Simulation summary

## bare Cu(100), surface Cu atom (bonded to 9 Cu, and to N of the adsorbate; 0.3 Å above the adsorbate-free surface's top heavy atom; one of 2 alike) beside intact adsorbed HfCp(NMe2)3, coverage 0.99 per nm²
PBEsol ΔSCF on r2SCAN+rVV10 geometries results
remark: its lab check passed, but had no case like this
Cu 2p3/2 binding energy (referenced to the Fermi level, calibrated to one measured line): 932.51 eV
Cu 2p3/2 binding energy shift relative to the substrate peak: -0.30 eV